Q: What does DFT-PBEsol give for Cu2HgSiSeTe3 (Cm)?
A: The calculated band gap is 0.00 eV.